Calculated properties

harmonic transition-state theory on optB88-vdW//rev-vdW-DF2 predicts that *N$_2$H$_4$ → *NH$_2$NH + *H over Ir(111) (remark: the same calculation in rev-vdW-DF2 missed its lab check on barriers) has a log10(k$_f$/s⁻¹) at 200 °C of 6.9, a log10(k$_f$/s⁻¹) at 300 °C of 7.9, a log10(k$_f$/s⁻¹) at 400 °C of 8.6, a log10 of the reverse rate coefficient in s⁻¹ per surface site at 300 °C, for unit coverages of the reacting species of 4.7 and a base-10 logarithm of the reactive sticking coefficient at 300 °C of 0.0.
harmonic transition-state theory on RPBE//rev-vdW-DF2 predicts that AlFI$_2$* → AlFI* + I* on Al/Ni-terminated NiAl(110) (remark: a bond is so stretched that an adsorbate may be little more than its pieces) has a log10(k$_f$/s⁻¹) at 200 °C of 11.4, a log10(k$_f$/s⁻¹) at 300 °C of 11.6 and a log10(k$_f$/s⁻¹) at 400 °C of 11.7.
harmonic transition-state theory on RPBE//rev-vdW-DF2 gives the reaction Mo(C6H6)2* → Mo(cyclo[CCHCHCHCHCH])(C6H6)* + H* on Mo(110) precovered with 4.6 NH per nm² (simulation cell of 1.75 nm² in the surface plane) (remark: may be too fast, as any rise to the separated fragments isn't counted; the reactant is unbound in this method, so this means little) a log10(k$_f$/s⁻¹) at 200 °C of 5.5, a log10(k$_f$/s⁻¹) at 300 °C of 6.8 and a log10(k$_f$/s⁻¹) at 400 °C of 7.8.
harmonic transition-state theory on r²SCAN+rVV10//rev-vdW-DF2 gives the elementary step CH$_3$C(O)$_2$CC(CH)O* + * → CH$_3$C(O)O* + CHC(C)O* on Ru(10$\bar{1}$5) (remark: the same calculation in rev-vdW-DF2 missed its lab check on barriers) a log10(k$_f$/s⁻¹) at 200 °C of 6.2, a log10(k$_f$/s⁻¹) at 300 °C of 7.5, a log10(k$_f$/s⁻¹) at 400 °C of 8.4 and a log10 of the reverse rate coefficient in s⁻¹ per surface site at 300 °C, for unit coverages of the reacting species of -3.9.
harmonic transition-state theory on r²SCAN+rVV10//rev-vdW-DF2 predicts that SiF$_3$I* dissociation to SiF$_2$I* and F* on C54-phase TiSi$_2$(131) with mixed Si/Ti termination (indexed with a < b < c) (remark: the same calculation in rev-vdW-DF2 missed its lab check on barriers; DFT didn't follow the whole path) has a log10(k$_f$/s⁻¹) at 200 °C of 7.7, a log10(k$_f$/s⁻¹) at 300 °C of 8.5, a log10(k$_f$/s⁻¹) at 400 °C of 9.0, a log10 of the reverse rate coefficient in s⁻¹ per surface site at 300 °C, for unit coverages of the reacting species of -7.3 and a base-10 logarithm of the reactive sticking coefficient at 300 °C of -0.3.
harmonic transition-state theory on rev-vdW-DF2 predicts that the reaction CH3CH2CH2CH2* → CH3CH2CH2CH* + H* on Si-terminated Mo3Si(110) (remark: this method missed its lab check on barriers) has a log10(k$_f$/s⁻¹) at 200 °C of 4.0, a log10(k$_f$/s⁻¹) at 300 °C of 5.6, a log10(k$_f$/s⁻¹) at 400 °C of 6.8 and a log10 of the reverse rate coefficient in s⁻¹ per surface site at 300 °C, for unit coverages of the reacting species of 11.7.
harmonic transition-state theory on r²SCAN+rVV10//rev-vdW-DF2 gives the reaction Rh(MeCp)(chd)* → Rh(chd)* + (MeCp)* on Rh(111) (chd: 1,3-cyclohexadiene) (remark: the same calculation in rev-vdW-DF2 missed its lab check on barriers; the path may rise further; only an estimate, as no saddle converged; the slab's lower magnetic state isn't used) a log10(k$_f$/s⁻¹) at 200 °C of 8.3, a log10(k$_f$/s⁻¹) at 300 °C of 8.9, a log10(k$_f$/s⁻¹) at 400 °C of 9.4, a log10 of the reverse rate coefficient in s⁻¹ per surface site at 300 °C, for unit coverages of the reacting species of -10.3 and a base-10 logarithm of the reactive sticking coefficient at 300 °C of 0.0.
harmonic transition-state theory on RPBE//rev-vdW-DF2 gives *N(CH$_3$)$_3$ → *CH$_3$N(CH$_2$)CH$_3$ + *H on theta-CuAl$_2$(001) (Al-terminated) a log10(k$_f$/s⁻¹) at 200 °C of -2.3, a log10(k$_f$/s⁻¹) at 300 °C of 0.3, a log10(k$_f$/s⁻¹) at 400 °C of 2.1, a log10 of the reverse rate coefficient in s⁻¹ per surface site at 300 °C, for unit coverages of the reacting species of 1.9 and a base-10 logarithm of the reactive sticking coefficient at 300 °C of -15.4.
harmonic transition-state theory on r²SCAN+rVV10//rev-vdW-DF2 gives the reaction Ir(cod)* → Ir(cyclo[CCH2CH2CHCHCH2CH2CH])* + H* on Si-terminated IrSi(011) (axes b < a < c) (cod: 1,5-cyclooctadiene) (remark: the same calculation in rev-vdW-DF2 missed its lab check on barriers) a log10(k$_f$/s⁻¹) at 200 °C of -0.4, a log10(k$_f$/s⁻¹) at 300 °C of 1.9, a log10(k$_f$/s⁻¹) at 400 °C of 3.5 and a log10 of the reverse rate coefficient in s⁻¹ per surface site at 300 °C, for unit coverages of the reacting species of 1.8.
harmonic transition-state theory on r²SCAN+rVV10//rev-vdW-DF2 gives the formation of MoO* and NH* from MoO(NH)* on the Mo/N-terminated (001) facet of β-phase Mo$_2$N (remark: the same calculation in rev-vdW-DF2 missed its lab check on barriers) a log10(k$_f$/s⁻¹) at 200 °C of -6.5, a log10(k$_f$/s⁻¹) at 300 °C of -3.1, a log10(k$_f$/s⁻¹) at 400 °C of -0.7 and a log10 of the reverse rate coefficient in s⁻¹ per surface site at 300 °C, for unit coverages of the reacting species of 6.5.
harmonic transition-state theory on rev-vdW-DF2 predicts that EtCpH* → EtCp* + H* on the Co(0001) surface (EtCpH: 1-ethylcyclopentadiene) (remark: this method missed its lab check on barriers) has a log10(k$_f$/s⁻¹) at 200 °C of 11.5, a log10(k$_f$/s⁻¹) at 300 °C of 11.8, a log10(k$_f$/s⁻¹) at 400 °C of 12.1, a log10 of the reverse rate coefficient in s⁻¹ per surface site at 300 °C, for unit coverages of the reacting species of 5.3 and a base-10 logarithm of the reactive sticking coefficient at 300 °C of 0.0.
harmonic transition-state theory on optB88-vdW//rev-vdW-DF2 gives the surface step cyclo[CH(SiH)CHCHCHCH]* → cyclo[CH(Si)CHCHCHCH]* + H* on the Ru/Si-terminated CsCl-type RuSi(110) surface (remark: the same calculation in rev-vdW-DF2 missed its lab check on barriers) a log10(k$_f$/s⁻¹) at 200 °C of 6.1, a log10(k$_f$/s⁻¹) at 300 °C of 7.4, a log10(k$_f$/s⁻¹) at 400 °C of 8.3 and a log10 of the reverse rate coefficient in s⁻¹ per surface site at 300 °C, for unit coverages of the reacting species of 10.3.
harmonic transition-state theory on optB88-vdW//rev-vdW-DF2 gives the reaction acac* → CH3C(CH)O* + CH3CO* on Cu(111) (acac: acetylacetonate) (remark: the same calculation in rev-vdW-DF2 missed its lab check on barriers) a log10(k$_f$/s⁻¹) at 200 °C of -2.0, a log10(k$_f$/s⁻¹) at 300 °C of 0.5, a log10(k$_f$/s⁻¹) at 400 °C of 2.2 and a log10 of the reverse rate coefficient in s⁻¹ per surface site at 300 °C, for unit coverages of the reacting species of 9.6.
harmonic transition-state theory on RPBE//rev-vdW-DF2 gives the reaction acac* → CH3CCHC(CH3)O* + O* on Si-terminated CoSi2(111) (acac: acetylacetonate) a log10(k$_f$/s⁻¹) at 200 °C of 3.9, a log10(k$_f$/s⁻¹) at 300 °C of 5.2, a log10(k$_f$/s⁻¹) at 400 °C of 6.1 and a log10 of the reverse rate coefficient in s⁻¹ per surface site at 300 °C, for unit coverages of the reacting species of 7.5.
harmonic transition-state theory on rev-vdW-DF2 gives the fragmentation of surface-bound SiH$_3$SiHSiH$_3$ into surface-bound SiH$_3$SiH and SiH$_3$ on the silicon-terminated (10$\bar{1}$1) face of MoSi$_2$ in its hexagonal form (remark: this method missed its lab check on barriers; a lower path, on which other bonds change too, may exist; the barrier may be far too high, as the path may not begin at the reactant's lowest pose) a log10(k$_f$/s⁻¹) at 200 °C of 7.0, a log10(k$_f$/s⁻¹) at 300 °C of 7.9 and a log10(k$_f$/s⁻¹) at 400 °C of 8.5.
harmonic transition-state theory on optB88-vdW//rev-vdW-DF2 predicts that CH$_3$C(CH$_3$)NCCHN* → CH$_3$C(CH$_2$)NCCHN* + H* on Al/Co-terminated CoAl(110) (remark: the same calculation in rev-vdW-DF2 missed its lab check on barriers) has a log10(k$_f$/s⁻¹) at 200 °C of 4.3, a log10(k$_f$/s⁻¹) at 300 °C of 5.8, a log10(k$_f$/s⁻¹) at 400 °C of 6.8 and a log10 of the reverse rate coefficient in s⁻¹ per surface site at 300 °C, for unit coverages of the reacting species of 5.4.
harmonic transition-state theory on RPBE//rev-vdW-DF2 predicts that the reaction C6H6* → CHCHCHCHCHCH* on Ni(111) has a log10(k$_f$/s⁻¹) at 200 °C of 0.7, a log10(k$_f$/s⁻¹) at 300 °C of 2.9, a log10(k$_f$/s⁻¹) at 400 °C of 4.4, a log10 of the reverse rate constant in s⁻¹ at 300 °C of 10.9 and a base-10 logarithm of the reactive sticking coefficient at 300 °C of -14.0.
harmonic transition-state theory on optB88-vdW//rev-vdW-DF2 predicts that the reaction Ti(N(CH3)2)2(NH3)Cl* → Ti(N(CH3)2)2Cl* + NH3* on N/Ti-terminated TiN(100) (remark: the same calculation in rev-vdW-DF2 missed its lab check on barriers; no saddle was found on the path) has a log10(k$_f$/s⁻¹) at 200 °C of 9.2, a log10(k$_f$/s⁻¹) at 300 °C of 9.9, a log10(k$_f$/s⁻¹) at 400 °C of 10.4 and a log10 of the reverse rate coefficient in s⁻¹ per surface site at 300 °C, for unit coverages of the reacting species of 9.3.
harmonic transition-state theory on RPBE//rev-vdW-DF2 predicts that the reaction Hf(N(CH3)2)* + H* → Hf* + HN(CH3)2* on Si-terminated HfSi(210) (axes b < c < a) (remark: a lower minimum lies just before the saddle; only an estimate, as no saddle converged) has a base-10 logarithm of the per-site forward rate constant in s⁻¹ at 200 °C and unit coverages of -0.4, a base-10 logarithm of the per-site forward rate constant in s⁻¹ at 300 °C and unit coverages of 2.0 and a base-10 logarithm of the per-site forward rate constant in s⁻¹ at 400 °C and unit coverages of 3.6.